When the oxidative addition (OA) of gaseous HI to gaseous Rh(acac)(CO) giving gaseous RhH(acac)I(CO) (acac: acetylacetonate) is calculated with ωB97X-D3(BJ), the Hirshfeld charge on the Rh in the first reactant is 0.26 e, the I-H distance (reacting bond in the second reactant) is 1.61 Å, the I-H Mayer bond order (reacting bond in the second reactant) is 0.99 and the Hirshfeld charge on the I in the second reactant is -0.06 e.